Calculated properties

formula, system, method, remark, "surface reaction energy ΔE, each adsorbate in its own cell [eV]"
acac* + O* → CH3C(O)CHC(CH2)O* + OH* on the Ir(100) surface, acac: acetylacetonate, optB88-vdW//rev-vdW-DF2, not checked against measurements, -0.51